First-principles data

With r2SCAN+U, we obtain for Sr2CoRuO6 (C2/m) (at 300 K) a phonon frequency below which 50% of the heat is carried for a grain size of 100 nm of 116 cm-1 and a phonon frequency below which 90% of the heat is carried for a grain size of 100 nm of 294 cm-1. Calculations on BaCaMgSb2 (Cmc2_1) (at 300 K) with r2SCAN+rVV10 yield a phonon frequency below which 50% of the heat is carried for a grain size of 100 nm of 52 cm-1 and a phonon frequency below which 90% of the heat is carried for a grain size of 100 nm of 102 cm-1. With r2SCAN meta-GGA, we obtain for Ba2LaAg5S6 (C2/m) (at 300 K) a phonon frequency below which 50% of the heat is carried for a grain size of 100 nm of 39 cm-1 and a phonon frequency below which 90% of the heat is carried for a grain size of 100 nm of 131 cm-1. With r2SCAN meta-GGA, we obtain for MgBeS2 (Cm) (at 600 K) a phonon frequency below which 50% of the heat is carried for a grain size of 100 nm of 110 cm-1 and a phonon frequency below which 90% of the heat is carried for a grain size of 100 nm of 246 cm-1. Calculations on Y2WO6 (P212121) (at 300 K) with r2SCAN meta-GGA yield a phonon frequency below which 50% of the heat is carried for a grain size of 100 nm of 57 cm-1 and a phonon frequency below which 90% of the heat is carried for a grain size of 100 nm of 154 cm-1. Calculations on AuRhSnS3 (Cmcm) (at 300 K) with r2SCAN meta-GGA yield a phonon frequency below which 50% of the heat is carried for a grain size of 100 nm of 98 cm-1 and a phonon frequency below which 90% of the heat is carried for a grain size of 100 nm of 211 cm-1. With r2SCAN meta-GGA, we obtain for Cs2Sn(IO3)6 (R-3) (at 300 K) a phonon frequency below which 50% of the heat is carried for a grain size of 100 nm of 34 cm-1 and a phonon frequency below which 90% of the heat is carried for a grain size of 100 nm of 160 cm-1. Calculations on Li3FeN2 (Ibam) (at 300 K) with r2SCAN meta-GGA yield a phonon frequency below which 50% of the heat is carried for a grain size of 100 nm of 157 cm-1 and a phonon frequency below which 90% of the heat is carried for a grain size of 100 nm of 358 cm-1. With r2SCAN meta-GGA, we obtain for ZnO2 (Pa-3) (at 300 K) a phonon frequency below which 50% of the heat is carried for a grain size of 100 nm of 111 cm-1 and a phonon frequency below which 90% of the heat is carried for a grain size of 100 nm of 262 cm-1. With r2SCAN+U, we obtain for MgNi2F6 (P-31m) (at 300 K) a phonon frequency below which 50% of the heat is carried for a grain size of 100 nm of 120 cm-1 and a phonon frequency below which 90% of the heat is carried for a grain size of 100 nm of 296 cm-1. With r2SCAN meta-GGA, we obtain for Sr3MgGeN4 (Pnna) (at 300 K) a phonon frequency below which 50% of the heat is carried for a grain size of 100 nm of 63 cm-1 and a phonon frequency below which 90% of the heat is carried for a grain size of 100 nm of 252 cm-1. Calculations on YWN3 (Cmcm) (at 300 K) with r2SCAN meta-GGA yield a phonon frequency below which 50% of the heat is carried for a grain size of 100 nm of 103 cm-1 and a phonon frequency below which 90% of the heat is carried for a grain size of 100 nm of 298 cm-1. With r2SCAN+rVV10, we obtain for ordered SrTe0.25S0.75 (R-3m) (at 600 K) a phonon frequency below which 50% of the heat is carried for a grain size of 100 nm of 68 cm-1 and a phonon frequency below which 90% of the heat is carried for a grain size of 100 nm of 126 cm-1. With r2SCAN+U, we obtain for BiFePtO6 (P-31c) (at 600 K) a phonon frequency below which 50% of the heat is carried for a grain size of 100 nm of 75 cm-1 and a phonon frequency below which 90% of the heat is carried for a grain size of 100 nm of 154 cm-1. Calculations on Sr2NH (R-3m) (at 300 K) with r2SCAN meta-GGA yield a phonon frequency below which 50% of the heat is carried for a grain size of 100 nm of 80 cm-1 and a phonon frequency below which 90% of the heat is carried for a grain size of 100 nm of 156 cm-1. Calculations on NaAl(CO3)(OH)2 (Imma) (at 300 K) with r2SCAN meta-GGA yield a phonon frequency below which 50% of the heat is carried for a grain size of 100 nm of 94 cm-1 and a phonon frequency below which 90% of the heat is carried for a grain size of 100 nm of 488 cm-1. With r2SCAN meta-GGA, we obtain for Sr2HoRuO6 (P21/c) (at 300 K) a phonon frequency below which 50% of the heat is carried for a grain size of 100 nm of 71 cm-1 and a phonon frequency below which 90% of the heat is carried for a grain size of 100 nm of 199 cm-1. With r2SCAN+U, we obtain for SrFe2(SO3)4 (P2/m) (at 300 K) a phonon frequency below which 50% of the heat is carried for a grain size of 100 nm of 66 cm-1 and a phonon frequency below which 90% of the heat is carried for a grain size of 100 nm of 206 cm-1. With r2SCAN meta-GGA, we obtain for Ca2CuO2F2 (I4/mmm) (at 600 K) a phonon frequency below which 50% of the heat is carried for a grain size of 100 nm of 141 cm-1 and a phonon frequency below which 90% of the heat is carried for a grain size of 100 nm of 318 cm-1. Calculations on tolbachite (CuCl2) (C2/m) (at 300 K) with r2SCAN+rVV10 yield a phonon frequency below which 50% of the heat is carried for a grain size of 100 nm of 78 cm-1 and a phonon frequency below which 90% of the heat is carried for a grain size of 100 nm of 153 cm-1. With r2SCAN+rVV10, we obtain for InSiS3 (P-31m) (at 600 K) a phonon frequency below which 50% of the heat is carried for a grain size of 100 nm of 43 cm-1 and a phonon frequency below which 90% of the heat is carried for a grain size of 100 nm of 118 cm-1. With r2SCAN meta-GGA, we obtain for AlF3 (P4/nmm) (at 300 K) a phonon frequency below which 50% of the heat is carried for a grain size of 100 nm of 108 cm-1 and a phonon frequency below which 90% of the heat is carried for a grain size of 100 nm of 433 cm-1. Calculations on LiCaSb (Pnma) (at 300 K) with r2SCAN meta-GGA yield a phonon frequency below which 50% of the heat is carried for a grain size of 100 nm of 64 cm-1 and a phonon frequency below which 90% of the heat is carried for a grain size of 100 nm of 111 cm-1. With r2SCAN+rVV10, we obtain for Cs2Gd6N2Te7 (C2/m) (at 300 K) a phonon frequency below which 50% of the heat is carried for a grain size of 100 nm of 39 cm-1 and a phonon frequency below which 90% of the heat is carried for a grain size of 100 nm of 292 cm-1.